According to GGA-PBEsol, Cs2LiAlCl6 [Fm-3m] (at 0.5 GPa) has a static dielectric constant of 13.0.

According to r²SCAN, Li3H3I2ClBr3 [Cm] has a static dielectric constant of 5.0.

At the GGA-PBEsol level, K2NiF4-type dicalcium silicate (under biaxial strain of +2% in the (100) plane) shows a static dielectric constant of 18.3.

According to r²SCAN, Ga$_{2}$Al$_{4}$P$_{3}$As$_{3}$ [P3m1, #156] has a static dielectric constant of 10.6.

At the r²SCAN level, Rb$_{4}$KH$_{5}$ [R$\bar{3}$m, #166] shows a static dielectric constant of 7.5.

At the GGA-PBEsol level, calcium metagermanate perovskite [Pnma, #62] (under biaxial strain of -1.5% in the (100) plane) shows a static dielectric constant of 17.4. In experiments on CaGeO3 (perovskite, Pnma), the static permittivity is 25 (approximate, decompressed high-pressure phase, infrared reflectivity).

According to GGA-PBEsol, KRhSe$_{2}$ [P$\bar{3}$m1, #164] (remark: doubtful) has a static dielectric constant of 13.7.

At the r2SCAN+D3(BJ) level, MgGeP$_{2}$O$_{8}$ [C2/m, #12] (-1% [001] uniaxial strain) shows a static dielectric constant of 8.0.

At the GGA-PBEsol level, θ-alumina (under biaxial strain of -2% in the (001) plane) shows a static dielectric constant of 8.8. As measured, unstrained Al2O3 (phase not stated) has a static permittivity of 9.4 (at 0.1 GHz).

At the GGA-PBEsol level, Be2CdSSe2 [Cmc21] shows a static dielectric constant of 9.0.

At the GGA-PBEsol level, MgLu$_{2}$GeO$_{6}$ [R3, #146] (under biaxial strain of -2.4% in the (0001) plane) shows a static dielectric constant of 12.7.

According to GGA-PBEsol, BaB$_{2}$GeO$_{6}$ [R$\bar{3}$, #148] (-1.5% [0001] uniaxial strain) has a static dielectric constant of 10.6.

At the GGA-PBEsol level, Sr$_{4}$SbTe$_{2}$Cl [I4/mmm, #139] (under biaxial strain of -1.2% in the (100) plane) (remark: doubtful) shows a static dielectric constant of 18.5.

According to GGA-PBEsol, SrAl$_{2}$O$_{4}$ (strontium aluminate) [Pnma, #62] has a static dielectric constant of 12.6.

According to GGA-PBEsol, LiScRhP [F$\bar{4}$3m, #216] has a static dielectric constant of 27.5.

At the r2SCAN+D4 level, ZnCd$_{3}$S$_{4}$ [P$\bar{4}$3m, #215] shows a static dielectric constant of 8.9.